* Hf4PtPd (space group P4/mmm): PET-OMAD-S (machine-learned potential) lowest optical phonon at the zone centre (negative if imaginary) 62.00 cm⁻¹